CsK2Br3 in Immm, (010) surface, 10.3 Å film; PBEsol+D3(BJ) (remark: doubtful: it includes the strain energy of another functional's geometry); surface energy: 0.19 J/m2